Computed values

compound, symmetry, method, result
Ni₄Pt₂Si₃, Amm2, r2SCAN, D(E) averaged from about 0.2 eV below to about 0.2 eV above E_F 0.222 states/eV per atom
Bi₂S₂Te, I4₁md, PBE, CBM effective mass 1.05 m₀